Formula & Case & Theory & Remark & Formation energy of the Si vacancy [eV] & Formation energy of the Si self-interstitial [eV] \\
\hline
Si self-diffusion along the Σ9 (114)[1-10] symmetric tilt grain boundary in diamond-cubic Si & defect charge 0 & HSE06 & not checked against measurements & 2.86 & 2.41 \\